formula; space group; functional; E_form [eV/atom]
In2SeS; R3m; HSE06; -0.6
HAsO3; Cm; r²SCAN; -1.1
AlCu3Li2; Pmmm; r²SCAN; -0.1
NaBiTi2O6; Cmc21; r2SCAN+rVV10; -2.7